Simulation summary

| Formula | Functional | Remark | Segregation energy relative to the same defect in bulk TiN (negative = favourable) [eV] |
|---|---|---|---|
| diffusion of the pair of substitutional Si and a vacancy on Ti sites along the Σ13 (510)[001] symmetric tilt grain boundary in rock-salt TiN | RPBE | not checked against measurements; not relaxed in its magnetic state | -1.10 |